{"formula": "Al2RuCo", "sg": "P4/mmm", "xc": "DFT-r2SCAN", "E_f [eV/atom]": -0.61}
{"formula": "Sn5Ni6Zr5", "sg": "I-4m2", "xc": "DFT-r2SCAN", "E_f [eV/atom]": -0.67}
{"formula": "Nb2CuO6", "sg": "C2/c", "xc": "DFT-HSE06", "E_f [eV/atom]": -2.27}
{"formula": "Ta17Se4S3", "sg": "P4mm", "xc": "DFT-r2SCAN", "E_f [eV/atom]": -0.44}
{"formula": "Ba2Ga6Sn9Sb2", "sg": "F-43m", "xc": "r2SCAN+rVV10", "E_f [eV/atom]": -0.29}
{"formula": "Cd31Te32", "sg": "P-43m", "case": "non-spin-polarized", "xc": "DFT-r2SCAN", "E_f [eV/atom]": -0.53}
{"formula": "Pd3Hg", "sg": "I4/mmm", "xc": "DFT-r2SCAN", "E_f [eV/atom]": -0.17}
{"formula": "Zr9N10", "sg": "P6_3/mmc", "xc": "DFT-PBEsol", "E_f [eV/atom]": -1.79}
{"formula": "AlPd3", "sg": "I4/mmm", "xc": "DFT-r2SCAN", "E_f [eV/atom]": -0.61}
{"formula": "Hf3MgN4", "sg": "P6_3/mmc", "xc": "DFT-r2SCAN", "E_f [eV/atom]": -1.81}
{"formula": "In11Si12AsSe36", "sg": "P321", "xc": "HSE06+D3", "E_f [eV/atom]": -0.57}
{"formula": "In5Sc4MgTe10", "sg": "C2/m", "xc": "r2SCAN+rVV10", "E_f [eV/atom]": -0.92}
{"formula": "W2Mg3O10", "sg": "Pbcn", "xc": "DFT-r2SCAN", "E_f [eV/atom]": -2.38}
{"formula": "VNb3", "sg": "Fm-3m", "xc": "r2SCAN+rVV10", "E_f [eV/atom]": 0.04}
{"formula": "Hg2Ta2O7", "sg": "Fd-3m", "xc": "DFT-HSE06", "E_f [eV/atom]": -2.00}
{"formula": "Al2Cd2Hf8N5", "sg": "P-3m1", "xc": "DFT-r2SCAN", "E_f [eV/atom]": -1.16}
{"formula": "Sc8La8SbAsSe12S8Br2", "sg": "P1", "xc": "DFT-r2SCAN", "E_f [eV/atom]": -2.15}
{"formula": "Al2MnGe", "sg": "Cmcm", "xc": "DFT-r2SCAN", "E_f [eV/atom]": -0.09}
{"formula": "Zn7HfTaO4N5", "sg": "Cc", "xc": "DFT-HSE06", "E_f [eV/atom]": -1.07}
{"formula": "WRe", "sg": "P21/m", "case": "no spin", "xc": "DFT-r2SCAN", "E_f [eV/atom]": 0.06}
{"formula": "PdIrBa2", "sg": "P-3m1", "xc": "DFT-r2SCAN", "E_f [eV/atom]": -0.33}
{"formula": "PbAl3CdAs5", "sg": "P1", "xc": "DFT-r2SCAN", "E_f [eV/atom]": -0.38}
{"formula": "Hf3TiPo2", "sg": "Pmma", "xc": "r2SCAN+D4", "E_f [eV/atom]": -0.36}
{"formula": "Ga3In7GdRbTe12", "sg": "C2", "xc": "r2SCAN+rVV10", "E_f [eV/atom]": -0.53}